r2SCAN+rVV10 gives RbAgNbBr6 [P-31c] an avg. Bader charge (Rb) of 0.86 e, an avg. Bader charge (Ag) of 0.54 e, an avg. Bader charge (Nb) of 1.98 e and an avg. Bader charge (Br) of -0.56 e.
r2SCAN meta-GGA predicts that tetragonal TiFe2Pt [P4/mmm, tetragonal] has an avg. Bader charge (Ti) of 1.41 e, an avg. Bader charge (Fe) of 0.07 e and an avg. Bader charge (Pt) of -1.55 e.
r2SCAN+rVV10 predicts that rhombohedral Zn2P2S6 [R-3, rhombohedral] has an avg. Bader charge (Zn) of 1.01 e, an avg. Bader charge (P) of 1.27 e and an avg. Bader charge (S) of -0.76 e.
r2SCAN+rVV10 gives monoclinic CsKCuAs [P2_1/m, monoclinic] an avg. Bader charge (Cs) of 0.67 e, an avg. Bader charge (K) of 0.74 e, an avg. Bader charge (Cu) of -0.10 e and an avg. Bader charge (As) of -1.31 e.